Relaxed structures from a DFT study of Be on Al's site at the Sb core of the 30° Shockley partial in AlSb (F-43m)

They can include metastable forms and reference structures, such as a clean host or a free molecule. Learned potentials proposed many of the starting structures, and made any amorphous part.

The defect in the dipole's cell (Al287BeSb288, charge -2, net moment 1 μB), relaxed in r2SCAN:
576
Lattice="23.3494 -21.4254 1.0394 22.1577 21.4254 -0.9375 0 0 17.4789" pbc="T T T"
Sb 13.612 10.241 -0.401
Al 16.154 11.123 -0.263
Al 31.317 11.21 -0.324
Sb 18.73 6.673 -0.214
Sb 26.322 6.673 -0.179
Al 21.259 7.556 -0.177
Al 28.837 7.572 -0.236
Sb 21.233 10.231 -0.189
Sb 28.818 10.243 -0.238
Al 23.761 11.119 -0.182
Sb 16.182 13.806 -0.234
Al 18.723 14.691 -0.154
Al 26.293 14.682 -0.169
Al 26.39 4.001 -0.12
Sb 23.767 13.794 -0.14
Sb 18.784 17.367 -0.06
Sb 26.316 17.358 -0.08
Al 16.551 0.427 0.029
Al 21.322 18.274 -0.03
Sb 14.101 -0.53 0.099
Al 14.074 -3.224 0.288
Al 29.266 -3.122 0.251
Sb 31.912 -7.564 0.422
Sb 34.465 -3.911 0.416
Be 11.692 -6.856 0.5
Al 34.445 -6.616 0.523
Sb 11.708 -4.418 0.503
Sb 9.314 -7.574 0.646
Al 6.673 -3.159 0.802
Al 37.028 -3.066 0.911
Sb 6.722 -0.47 1.034
Al 4.27 0.466 1.078
Sb 44.857 -0.469 1.174
Al 42.372 0.447 1.236
Sb 4.613 3.13 1.338
Sb 37.198 -0.406 1.369
Al 7.194 3.973 1.438
Sb 7.244 6.664 1.514
Al 37.579 4.083 1.62
Sb 37.618 6.742 1.66
Al 9.793 7.535 1.704
Sb 12.442 3.051 1.826
Sb 35.072 3.257 1.811
Al 32.589 7.629 1.803
Sb 32.577 10.28 1.823
Al 12.344 11.166 1.759
Al 14.967 3.987 1.948
Sb 14.913 6.67 1.865
Sb 30.098 6.678 1.939
Sb 17.432 10.239 1.934
Al 27.545 11.121 1.95
Al 30.158 4.005 2.004
Sb 22.534 6.67 2.014
Al 17.448 7.56 1.957
Al 25.055 7.559 2.006
Sb 25.024 10.23 1.997
Al 19.966 11.124 1.993
Sb 19.981 13.801 2.034
Sb 27.562 13.788 1.986
Sb 10.455 -0.724 2.085
Sb 32.741 -0.454 2.119
Sb 20.085 3.11 2.059
Sb 27.653 3.104 2.069
Al 22.602 3.997 2.076
Al 22.512 14.691 2.053
Sb 22.556 17.366 2.146
Al 25.081 18.272 2.123
Sb 17.781 -0.467 2.24
Sb 25.298 -0.463 2.218
Al 12.839 0.415 2.234
Al 20.266 0.439 2.217
Al 27.808 0.432 2.18
Sb 20.392 -18.299 2.399
Al 22.914 -17.392 2.366
Sb 22.988 -14.716 2.445
Al 22.982 -6.695 2.447
Sb 22.925 -4.02 2.371
Al 17.873 -3.142 2.381
Al 25.445 -3.135 2.377
Al 17.97 -13.803 2.507
Al 25.517 -13.826 2.46
Sb 17.971 -11.135 2.531
Sb 25.544 -11.148 2.485
Al 20.487 -10.252 2.483
Al 28.079 -10.268 2.539
Sb 12.858 -7.619 2.521
Sb 20.463 -7.579 2.462
Sb 28.07 -7.588 2.502
Al 15.365 -6.741 2.521
Sb 15.387 -4.062 2.46
Sb 30.563 -4.014 2.478
Al 33.089 -3.078 2.531
Al 12.941 -10.255 2.644
Al 30.603 -6.692 2.581
Al 10.458 -3.364 2.601
Al 35.056 0.718 2.619
Sb 33.166 -11.189 2.69
Sb 35.716 -7.56 2.74
Al 7.936 -6.768 2.797
Sb 7.912 -4.101 2.933
Al 38.267 -6.705 2.981
Sb 38.324 -4.025 3.073
Al 40.888 -3.147 3.176
Sb 3.025 -0.468 3.233
Al 8.195 0.366 3.166
Al 0.552 0.455 3.298
Sb 41.147 -0.478 3.413
Al 38.652 0.398 3.513
Sb 8.52 3.031 3.601
Sb 38.8 3.099 3.754
Sb 11.079 6.603 3.913
Al 36.362 7.636 3.86
Al 11.091 3.891 3.954
Al 33.87 4.185 4.006
Sb 33.829 6.822 3.996
Al 13.61 7.547 4.024
Sb 13.615 10.245 3.969
Al 31.32 11.145 4.027
Al 28.837 7.57 4.128
Sb 28.806 10.238 4.126
Al 16.154 11.133 4.108
Sb 16.178 13.818 4.141
Sb 16.276 3.107 4.167
Sb 31.427 3.108 4.176
Al 18.798 4.001 4.225
Al 26.385 3.996 4.248
Sb 18.734 6.677 4.155
Sb 26.322 6.669 4.189
Al 21.263 7.56 4.193
Sb 21.239 10.235 4.179
Al 23.766 11.125 4.185
Sb 23.781 13.799 4.222
Al 18.72 14.696 4.223
Al 26.309 14.691 4.181
Al 31.519 0.412 4.328
Sb 23.874 3.104 4.273
Sb 18.777 17.373 4.325
Sb 26.341 17.366 4.271
Al 21.318 18.277 4.349
Sb 21.526 -0.458 4.417
Sb 29.019 -0.463 4.409
Al 16.496 0.438 4.392
Al 24.03 0.432 4.395
Sb 24.159 -18.293 4.544
Al 21.649 -3.131 4.546
Sb 14.023 -0.483 4.469
Al 19.143 -17.4 4.603
Al 26.702 -17.392 4.564
Sb 26.78 -14.714 4.646
Al 21.73 -13.826 4.64
Sb 24.255 -7.585 4.642
Al 19.184 -6.696 4.643
Sb 19.141 -4.022 4.576
Sb 26.728 -4.027 4.587
Al 14.11 -3.165 4.626
Al 29.253 -3.126 4.629
Sb 19.212 -14.721 4.676
Al 29.328 -13.846 4.725
Sb 29.361 -11.157 4.735
Sb 21.748 -11.148 4.666
Al 24.272 -10.261 4.667
Al 16.709 -10.249 4.728
Sb 16.672 -7.583 4.7
Al 26.783 -6.702 4.672
Sb 14.199 -11.134 4.819
Al 31.9 -10.261 4.849
Sb 31.915 -7.563 4.79
Al 11.699 -6.8 4.78
Sb 11.654 -4.144 4.836
Sb 34.482 -3.911 4.781
Al 34.45 -6.617 4.89
Sb 9.158 -7.621 4.998
Al 6.701 -3.142 5.143
Al 35.112 0.719 5.234
Al 37.066 -3.102 5.262
Sb 6.806 -0.458 5.322
Al 4.332 0.455 5.39
Sb 44.83 -0.465 5.586
Sb 37.423 -0.476 5.721
Al 42.331 0.443 5.653
Sb 4.63 3.123 5.691
Al 7.215 3.952 5.776
Sb 7.254 6.65 5.867
Al 37.603 4.088 5.956
Sb 37.624 6.749 6.021
Sb 35.114 3.234 6.135
Al 9.798 7.533 6.061
Al 12.344 11.167 6.128
Sb 12.443 3.05 6.199
Sb 14.914 6.673 6.234
Al 32.584 7.639 6.209
Sb 32.569 10.293 6.215
Sb 10.309 -0.622 6.266
Al 14.96 3.99 6.317
Al 30.149 4.011 6.342
Sb 30.092 6.685 6.309
Al 17.448 7.562 6.325
Sb 17.436 10.242 6.301
Al 27.545 11.12 6.321
Sb 20.082 3.111 6.432
Sb 27.645 3.106 6.439
Al 22.601 3.996 6.448
Sb 22.534 6.67 6.385
Al 25.055 7.558 6.374
Sb 25.024 10.23 6.366
Al 19.971 11.125 6.361
Sb 19.994 13.801 6.399
Sb 27.541 13.79 6.359
Al 22.526 14.694 6.417
Sb 32.957 -0.395 6.472
Sb 22.581 17.37 6.509
Al 25.112 18.276 6.48
Sb 17.746 -0.457 6.604
Sb 25.27 -0.466 6.608
Al 12.683 0.39 6.605
Al 20.246 0.439 6.583
Al 27.768 0.433 6.58
Al 22.909 -17.396 6.741
Sb 22.92 -4.021 6.747
Sb 20.384 -18.301 6.775
Sb 22.988 -14.718 6.818
Al 25.518 -13.825 6.832
Sb 20.457 -7.577 6.833
Al 22.977 -6.695 6.819
Sb 15.366 -4.033 6.829
Sb 30.588 -3.993 6.843
Al 17.864 -3.131 6.752
Al 25.439 -3.137 6.752
Al 17.976 -13.801 6.874
Sb 17.974 -11.133 6.904
Sb 25.548 -11.146 6.855
Al 28.083 -10.261 6.906
Al 20.489 -10.249 6.856
Sb 28.08 -7.579 6.87
Al 15.414 -6.707 6.896
Al 30.616 -6.678 6.948
Al 33.12 -3.044 6.889
Al 12.939 -10.272 7.023
Sb 12.913 -7.615 7.012
Al 10.391 -3.15 6.989
Sb 33.168 -11.191 7.056
Sb 35.713 -7.559 7.113
Al 7.9 -6.744 7.201
Sb 7.908 -4.085 7.292
Al 38.262 -6.701 7.363
Sb 38.307 -4.019 7.47
Al 8.228 0.395 7.511
Al 40.869 -3.137 7.558
Sb 3.127 -0.466 7.589
Al 0.634 0.449 7.658
Sb 41.053 -0.459 7.829
Al 38.549 0.477 7.967
Sb 8.501 3.059 7.976
Sb 38.782 3.152 8.137
Al 36.364 7.619 8.23
Al 11.072 3.912 8.299
Al 33.867 4.061 8.349
Sb 11.077 6.617 8.281
Sb 13.617 10.247 8.338
Sb 33.854 6.73 8.356
Al 13.61 7.551 8.392
Al 31.308 11.161 8.41
Sb 16.265 3.108 8.537
Sb 31.391 3.133 8.535
Sb 18.731 6.677 8.526
Al 28.832 7.564 8.503
Sb 21.238 10.236 8.55
Sb 28.801 10.236 8.5
Al 16.159 11.128 8.476
Sb 16.189 13.811 8.507
Al 31.604 0.471 8.615
Sb 23.872 3.103 8.646
Al 18.79 4 8.597
Al 26.386 3.998 8.621
Sb 26.316 6.67 8.562
Al 21.26 7.56 8.563
Al 23.766 11.125 8.556
Sb 23.777 13.801 8.596
Al 18.732 14.694 8.586
Al 26.303 14.695 8.561
Sb 26.342 17.372 8.649
Sb 29.096 -0.455 8.744
Sb 18.796 17.37 8.681
Al 21.338 18.274 8.711
Sb 13.976 -0.484 8.813
Sb 21.491 -0.458 8.795
Al 16.462 0.438 8.768
Al 23.999 0.43 8.777
Sb 24.179 -18.296 8.907
Al 26.721 -17.4 8.921
Sb 19.126 -4.019 8.949
Al 21.638 -3.131 8.918
Al 19.145 -17.395 8.979
Sb 19.211 -14.717 9.047
Sb 26.79 -14.721 9.012
Al 21.731 -13.824 9.011
Sb 21.752 -11.147 9.036
Al 24.276 -10.259 9.036
Sb 24.259 -7.583 9.01
Al 19.187 -6.693 9.02
Al 26.788 -6.698 9.038
Sb 26.739 -4.021 8.953
Al 14.099 -3.154 9.017
Al 29.267 -3.122 8.991
Al 29.336 -13.849 9.078
Sb 29.364 -11.16 9.098
Al 16.706 -10.252 9.098
Sb 16.674 -7.581 9.085
Sb 14.192 -11.141 9.2
Al 31.902 -10.264 9.216
Sb 31.913 -7.567 9.16
Al 11.657 -6.733 9.216
Sb 11.613 -4.069 9.185
Sb 34.465 -3.912 9.155
Al 34.445 -6.617 9.262
Sb 9.14 -7.609 9.381
Al 6.711 -3.157 9.515
Al 37.027 -3.067 9.651
Sb 6.912 -0.472 9.7
Al 4.406 0.446 9.784
Sb 44.884 -0.47 9.927
Al 42.392 0.445 9.983
Sb 37.193 -0.407 10.109
Sb 4.637 3.123 10.063
Al 7.203 3.993 10.134
Sb 7.25 6.678 10.238
Al 37.578 4.085 10.36
Sb 37.617 6.746 10.401
Al 9.8 7.537 10.435
Al 32.59 7.632 10.545
Al 12.347 11.167 10.499
Sb 12.417 3.079 10.562
Sb 35.072 3.258 10.55
Sb 14.908 6.673 10.605
Sb 32.569 10.289 10.573
Al 14.953 3.991 10.687
Al 30.16 4.007 10.744
Sb 30.098 6.682 10.679
Al 17.445 7.56 10.697
Al 25.049 7.553 10.748
Sb 17.434 10.241 10.674
Sb 25.018 10.225 10.738
Al 19.969 11.126 10.733
Al 27.539 11.111 10.697
Sb 27.529 13.779 10.736
Sb 20.071 3.107 10.803
Sb 27.654 3.106 10.808
Al 22.593 3.991 10.818
Sb 22.527 6.665 10.756
Sb 19.991 13.804 10.774
Al 22.525 14.695 10.794
Sb 32.741 -0.455 10.857
Al 27.811 0.433 10.919
Sb 22.579 17.373 10.886
Al 25.111 18.278 10.861
Sb 17.695 -0.457 10.992
Sb 25.302 -0.464 10.956
Al 12.723 0.444 10.963
Al 20.207 0.435 10.963
Sb 20.401 -18.301 11.138
Al 22.925 -17.398 11.104
Sb 22.925 -4.022 11.11
Al 17.85 -3.13 11.127
Al 25.446 -3.136 11.117
Sb 22.994 -14.721 11.184
Al 17.971 -13.804 11.246
Al 25.523 -13.83 11.197
Sb 25.548 -11.152 11.223
Al 20.49 -10.252 11.223
Sb 20.461 -7.579 11.205
Sb 28.072 -7.591 11.238
Al 22.981 -6.695 11.187
Sb 15.35 -4.031 11.213
Sb 30.564 -4.016 11.217
Sb 17.974 -11.135 11.272
Al 28.082 -10.27 11.272
Al 15.404 -6.705 11.279
Al 30.605 -6.694 11.319
Al 33.09 -3.079 11.27
Sb 33.17 -11.187 11.428
Al 12.93 -10.249 11.397
Sb 12.891 -7.582 11.422
Al 10.39 -3.301 11.446
Sb 10.396 -0.673 11.429
Al 35.054 0.719 11.357
Sb 35.719 -7.559 11.48
Al 7.888 -6.772 11.603
Al 38.269 -6.704 11.72
Sb 7.878 -4.114 11.681
Sb 38.327 -4.025 11.811
Al 40.892 -3.148 11.914
Sb 3.131 -0.462 11.96
Al 0.626 0.446 12.031
Al 8.102 0.472 11.97
Sb 41.146 -0.478 12.147
Al 38.651 0.397 12.248
Sb 8.476 3.111 12.348
Sb 38.803 3.097 12.49
Al 36.36 7.643 12.599
Al 11.068 3.9 12.695
Al 33.87 4.187 12.745
Sb 11.072 6.609 12.658
Sb 33.828 6.825 12.737
Sb 13.614 10.243 12.71
Al 13.607 7.544 12.768
Al 16.154 11.131 12.848
Al 31.319 11.141 12.792
Sb 16.248 3.098 12.911
Sb 31.428 3.108 12.915
Sb 18.723 6.667 12.897
Sb 26.321 6.667 12.929
Al 21.254 7.553 12.934
Al 28.836 7.569 12.871
Sb 21.234 10.23 12.92
Sb 28.803 10.236 12.873
Al 23.762 11.12 12.929
Sb 16.179 13.816 12.88
Al 26.308 14.686 12.948
Sb 23.873 3.102 13.011
Al 18.781 3.99 12.969
Al 26.385 3.994 12.987
Sb 23.779 13.797 12.97
Al 18.722 14.695 12.96
Sb 26.338 17.365 13.028
Sb 21.52 -0.461 13.137
Sb 29.023 -0.464 13.147
Al 24.026 0.43 13.126
Al 31.521 0.413 13.066
Sb 18.781 17.373 13.062
Al 21.323 18.277 13.084
Al 16.399 0.428 13.167
Sb 24.176 -18.298 13.28
Al 19.147 -17.402 13.339
Al 26.718 -17.402 13.294
Sb 19.134 -4.024 13.309
Sb 26.731 -4.031 13.324
Al 21.644 -3.134 13.281
Sb 13.871 -0.485 13.262
Sb 19.215 -14.724 13.413
Sb 26.788 -14.722 13.382
Al 21.733 -13.829 13.376
Sb 21.751 -11.151 13.404
Al 24.275 -10.263 13.404
Sb 24.258 -7.587 13.379
Al 19.181 -6.697 13.388
Al 26.787 -6.706 13.409
Al 14.084 -3.161 13.408
Al 29.255 -3.127 13.367
Al 29.33 -13.84 13.454
Sb 29.362 -11.153 13.471
Al 16.708 -10.247 13.463
Sb 16.668 -7.581 13.461
Sb 31.916 -7.564 13.529
Sb 34.482 -3.911 13.519
Sb 14.195 -11.124 13.565
Al 31.903 -10.261 13.588
Al 34.451 -6.617 13.628
Al 11.67 -6.76 13.688
Sb 11.605 -4.079 13.673
Sb 9.143 -7.625 13.773
Al 6.707 -3.173 13.914
Al 37.065 -3.101 13.999
Al 35.109 0.72 13.972
Sb 6.868 -0.488 14.12
Al 4.381 0.45 14.172
Sb 44.843 -0.464 14.298
Al 42.34 0.444 14.377
Sb 4.628 3.126 14.441
Sb 37.42 -0.475 14.456
Al 7.188 4.005 14.53
Sb 7.245 6.687 14.614
Al 37.603 4.085 14.689
Sb 37.626 6.744 14.753
Al 9.797 7.54 14.809
Sb 35.114 3.235 14.872
Al 12.344 11.168 14.869
Sb 12.39 3.02 14.956
Sb 14.896 6.649 14.979
Sb 30.093 6.684 15.05
Al 32.584 7.642 14.952
Sb 17.427 10.229 15.041
Sb 32.575 10.291 14.969
Al 14.933 3.958 15.066
Al 30.149 4.011 15.082
Sb 22.531 6.666 15.123
Al 17.434 7.546 15.067
Al 25.053 7.553 15.114
Sb 25.02 10.225 15.108
Al 19.963 11.116 15.102
Al 27.541 11.112 15.073
Sb 19.985 13.794 15.139
Sb 27.548 13.779 15.119
Sb 32.957 -0.394 15.211
Sb 20.08 3.106 15.168
Sb 27.647 3.105 15.177
Al 22.6 3.993 15.186
Al 22.516 14.689 15.161
Al 25.097 18.274 15.233
Sb 17.756 -0.471 15.317
Sb 25.273 -0.469 15.336
Al 20.252 0.435 15.304
Al 27.77 0.432 15.315
Sb 22.569 17.366 15.25
Sb 20.388 -18.301 15.511
Al 22.916 -17.398 15.476
Sb 22.922 -4.024 15.478
Al 17.86 -3.145 15.489
Al 25.441 -3.139 15.487
Al 12.637 0.383 15.515
Sb 22.99 -14.72 15.554
Al 17.976 -13.801 15.609
Al 25.521 -13.827 15.567
Sb 17.974 -11.134 15.638
Sb 25.549 -11.148 15.593
Al 20.489 -10.252 15.591
Al 28.084 -10.264 15.646
Sb 20.463 -7.581 15.57
Sb 28.082 -7.581 15.61
Al 15.355 -6.738 15.65
Al 22.981 -6.697 15.555
Sb 15.368 -4.057 15.575
Sb 30.588 -3.993 15.582
Al 33.12 -3.044 15.628
Al 30.616 -6.678 15.687
Sb 33.168 -11.186 15.799
Al 12.935 -10.238 15.766
Sb 12.852 -7.597 15.907
Sb 35.713 -7.558 15.852
Al 7.922 -6.788 16.021
Al 10.408 -3.328 15.982
Al 38.261 -6.7 16.101
Sb 7.877 -4.122 16.074
Sb 38.306 -4.018 16.207
Al 40.867 -3.136 16.293
Sb 3.092 -0.465 16.323
Al 8.011 0.444 16.383
Al 0.607 0.452 16.384
Sb 10.38 -0.707 16.593
Sb 41.052 -0.458 16.553
Al 38.548 0.477 16.699
Sb 8.462 3.089 16.723
Sb 38.781 3.152 16.873
Sb 11.066 6.61 17.03
Al 36.367 7.61 16.962
Al 11.058 3.903 17.071
Al 33.866 4.058 17.089
Sb 33.855 6.724 17.095
Al 13.603 7.543 17.137
Sb 16.271 3.093 17.276
Sb 31.39 3.131 17.274
Al 18.793 3.997 17.334
Al 31.602 0.469 17.355
Sb 23.877 3.104 17.382
Sb 21.51 -0.461 17.514
Sb 29.094 -0.455 17.483
Al 24.012 0.431 17.506
Sb 24.17 -18.295 17.65
Al 19.144 -17.393 17.715
Al 26.71 -17.395 17.67
Al 21.73 -13.824 17.746
Sb 24.26 -7.582 17.748
Sb 19.139 -4.028 17.678
Sb 26.738 -4.022 17.691
Al 21.645 -3.133 17.651
Sb 19.21 -14.716 17.784
Sb 26.784 -14.717 17.753
Al 29.329 -13.845 17.836
Sb 29.361 -11.157 17.846
Sb 21.75 -11.147 17.773
Al 16.7 -10.256 17.832
Al 24.275 -10.259 17.774
Sb 16.676 -7.589 17.816
Al 19.185 -6.702 17.753
Al 26.789 -6.699 17.778
Sb 14.194 -11.161 17.925
Al 31.9 -10.261 17.959
